[Hg(C$_{3}$H$_{2}$O$_{4}$)(OH)(H$_{2}$O)]⁻ in aqueous solution, T-shaped, singlet, ligand bound by 1 carboxyl O; ligand, in any protonation state: malonate
functional: B3LYP-D4/C-PCM with no outer waters
bond length from Hg to the ligand's carboxyl O: 2.059 Å
bond length from Hg to hydroxide: 2.005 Å
bond length from Hg to water: 2.744 Å